Calculated properties

According to HSE06 on r2SCAN geometries, an O atom (bonded to 4 Zn; 2.98 Å from the defect) at an O vacancy holding two H (charge +2; as one H on metal and a hydroxyl; the missing O was bonded to 3 In and 1 Zn; nearest metals In at 2.0 Å, In at 2.3 Å, In at 2.4 Å, Zn at 2.4 Å and Zn at 3.0 Å) in a-InGaZnO4 (remark: such values missed their lab check; a learned potential made the glass) has a quadrupole coupling C_Q of ¹⁷O of 3.69 MHz.